{"compound": "gas-phase dissociation LaCl2(NMe2)⁺ → LaCl(NMe2)⁺ + Cl", "method": "ωB97M-V//ωB97X-D3(BJ)", "remark": "not checked against measurements", "ΔE of dissociation at 0 K [eV]": 2.92}
{"compound": "Heusler AgAuZn₂", "method": "PBEsol + Boltzmann transport", "remark": "the same calculation in r2SCAN missed its lab check", "electron-phonon resistivity ρe-ph at T = 295 K [μΩ-cm]": 6.35, "electron-phonon resistivity ρe-ph at T = 373 K [μΩ-cm]": 8.07, "electron-phonon resistivity ρe-ph at T = 673 K [μΩ-cm]": 14.6}
{"compound": "RP-structured Sr₂ZrO₄", "system": "cell and ions fully relaxed at 0 GPa, P42/ncm, Ruddlesden-Popper prototype axes ordered a ≤ b", "method": "DFT (PBEsol)", "length of lattice vector a [angstrom]": 4.139, "b lattice parameter [angstrom]": 4.139, "length of lattice vector c [angstrom]": 12.416, "formula unit volume Vfu [Å^3]": 106.38}
{"compound": "CH₃C(N)NCHO* + O* → CH₃C(N)NCO* + OH* step on the (111) surface of Cu", "method": "harmonic transition-state theory on RPBE//rev-vdW-DF2", "log10 of the forward rate constant in site⁻¹ s⁻¹ at 200 °C and unit coverages": -1.8, "log10 of the forward rate constant in site⁻¹ s⁻¹ at 300 °C and unit coverages": 0.8, "log10 of the forward rate constant in site⁻¹ s⁻¹ at 400 °C and unit coverages": 2.7, "log₁₀(k_−1/s⁻¹), reverse step, per site with θ = 1 for each reacting adsorbate, T = 300 °C": -4.8}
{"compound": "splitting of surface-bound Ta(HCl)NCl₃ into surface-bound TaNCl₃ and HCl on the nitrogen-terminated (101̄1) face of the epsilon phase of TaN", "method": "harmonic transition-state theory on optB88-vdW//rev-vdW-DF2", "remark": "the same calculation in rev-vdW-DF2 missed its lab check on barriers; the barrier may be far too high, as the path may not begin at the reactant's lowest pose; no saddle, as the path falls straight to the products; a reactant or product has no intact minimum; further bonds break past the saddle", "log10 of the forward rate coefficient in s⁻¹ at 200 °C": 6.7, "log10 of the forward rate coefficient in s⁻¹ at 300 °C": 7.8, "log10 of the forward rate coefficient in s⁻¹ at 400 °C": 8.6}
{"compound": "gas-phase ligand-exchange reaction SnCl₄ + Zn(C₂H₅)₂ → Sn(C₂H₅)Cl₃ + Zn(C₂H₅)Cl", "method": "PBE0-D3(BJ)//ωB97X-D3(BJ)", "remark": "not checked against measurements", "enthalpy change of the reaction at 298 K [kJ mol⁻¹]": -107.1}
{"compound": "wet chemical oxidation of the Si-Si bond of SiH(SiH₃)₂-SiH₃ (Si cluster model) with aqueous H₂SO₅", "system": "3 extra waters included explicitly, relative to the preassociated etchant at 1 M, single-step oxidation path", "method": "PBE0-D3(BJ)/SMD//B3LYP-D4", "remark": "this method missed its lab check", "ΔGRC relative to isolated reactants (T = 25 °C) [kJ mol⁻¹]": 37.5, "Gibbs energy of the transition state relative to the separated reactants (2 Si-O bonds form, Si-Si breaks, O-O breaks and 2 H transfers, 25 °C) [kJ/mol]": 114.6, "ΔG of the product complex vs. separated reactants (25 °C) [kJ mol⁻¹]": -435.6}
{"compound": "O2 adsorbed on Rh(111) precovered with 6.0 O per nm²", "system": "1.01 nm² cell", "method": "r2SCAN+rVV10//rev-vdW-DF2", "remark": "the same calculation in rev-vdW-DF2 missed its lab check on clean surfaces; an adsorbed state may be short-lived; the slab's lower magnetic state isn't used", "shift in adsorption energy vs. the clean surface (positive if weaker) [eV]": 0.32}
{"compound": "MoOCl4 adsorbed on Mo(321)", "method": "rev-vdW-DF2", "remark": "this method missed its lab check on binding energies", "adsorption free energy in the harmonic approximation at 200 °C and 10 Pa [eV]": -5.48, "adsorption free energy in the harmonic approximation at 300 °C and 10 Pa [eV]": -5.20, "adsorption free energy in the harmonic approximation at 400 °C and 10 Pa [eV]": -4.93}
{"compound": "hydroxylated m-ZrO₂(1̄11) with 4.5 bridging OH/nm²", "system": "reaction [C2H3O2]* + Zr(NMe2)4 → NMe2* + [C2H3O2]Zr(NMe2)3* (Zr(NMe2)4 = tetrakis(dimethylamido)zirconium) at a full inhibitor layer of acetic acid (bound by AcOH + OH* → C2H3O2* + H2O; 4.5 per nm²), less one molecule per cell,, supercell area of 1.33 nm²", "method": "HSE06-D3(BJ)//r2SCAN+rVV10", "remark": "not checked against measurements; in the adsorbed product the ligand only bridges to the surface", "energy change of reaction from isolated reactants to adsorbed products [eV]": -0.69}
{"compound": "the gas-phase reaction Ir(hfac)(CO)2 → Ir(hfac)(CO) + CO", "system": "hfac: hexafluoroacetylacetonate", "method": "a collision-limit estimate on ωB97M(2)//PBE0-D3(BJ) with Lindemann falloff", "remark": "not checked against measurements", "log10 of the upper-bound first-order rate constant (s⁻¹) at 300 °C under 100 Pa of N₂": -8.2}
{"compound": "β-Si₃N₄", "system": "defect pair of substitutional carbon on the silicon site and substitutional magnesium on the silicon site, charge state -2", "method": "DFT (r2SCAN)", "Bader charge on a single N atom at 2.8 Å from the defect centre, the lower of 2 distinct values there [e]": -2.28, "net Bader charge of one nitrogen atom located 2.8 Å from the center of the defect, for the higher-valued of 2 kinds of site there [e]": -1.87, "Bader effective charge of an individual N atom at a distance of 3.3 Å from the defect center [e]": -2.28, "Bader effective charge of an individual N atom at a distance of 3.5 Å from the defect center [e]": -2.32, "Si Bader charge averaged over 2 atoms located 3.5 Å from the center of the defect [e]": 3.07, "Si Bader charge averaged over 3 atoms located 3.7 Å from the center of the defect [e]": 3.08}
{"compound": "amorphous InGaZnO₄ surface with an OH density of 6.9 nm⁻²", "system": "reaction C4H9S* + H* → BuSH at a full inhibitor layer of butanethiol (bound by BuSH + OH* → C4H9S* + H2O; 5.2 per nm²), supercell area of 1.16 nm²", "method": "r2SCAN+rVV10", "remark": "one patch of a glass that a learned potential made; the slab has a lower form", "net Bader charge of the reacting In atom at the TS [e]": 1.79, "net Bader charge of the reacting O atom at the TS [e]": -1.23, "net Bader charge of the reacting H atom at the TS [e]": 0.32, "net Bader charge of the reacting S atom at the TS [e]": -0.33}
{"compound": "Mo dissolved interstitially in amorphous silicon nitride SiN:H with 20% H", "system": "in charge state +3, EF = (E_VBM + E_CBM)/2, averaged over the most favourable site per cell", "method": "DFT (r2SCAN)", "remark": "not checked against measurements; the glass is a bond-switching model; the guest binds to a flaw of the glass in some cells", "solution energy relative to bulk Mo [eV]": 5.84, "solution energy relative to an isolated Mo atom [eV]": 0.23}
{"compound": "otherwise H-passivated (110) surface of Si", "system": "band of the bend of SiH bonded to Ge (mixed with the bend of H bonded to two Si; one mode per cell) at the reacting site after the step SiH2Cl* → SiH* + HCl(g) (at two bonded surface atoms (Ge-SiH2Cl and Ge-H)), simulation cell of 1.3 nm²", "method": "rev-vdW-DF2", "remark": "not checked against measurements; the product may have lower forms", "per-cell infrared absorption intensity for light polarized normal to the surface [km/mol]": 2.2}
{"compound": "elementary step C₂H₆* → 2CH₃* on RhAl(110) (Al/Rh-terminated)", "method": "harmonic transition-state theory on r2SCAN+rVV10//rev-vdW-DF2", "remark": "the same calculation in rev-vdW-DF2 missed its lab check on barriers", "log10 of the forward rate coefficient in s⁻¹ at 200 °C": -13.4, "log10 of the forward rate coefficient in s⁻¹ at 300 °C": -9.1, "log10 of the forward rate coefficient in s⁻¹ at 400 °C": -6.0, "log₁₀(k_−1/s⁻¹), reverse step, per site with θ = 1 for each reacting adsorbate, T = 300 °C": -5.4, "log10 of the fraction of gas-phase collisions with the surface that lead to reaction at 300 °C": -20.7}